Computed values

Crystal	System	Theory	Remark	Electron affinity measured from the bulk E_C to the mean of the two surface vacuum levels [eV]
unsupported 4-cation-layer ZrO2 (211) slab cleaved from the antipolar Pbca phase	indexing cell: 10.1 × 5.3 × 5.1 Å, adsorbates: none	one-shot HSE06 on r²SCAN+rVV10 orbitals and geometries	not checked against measurements; the k-mesh can miss a band edge	2.63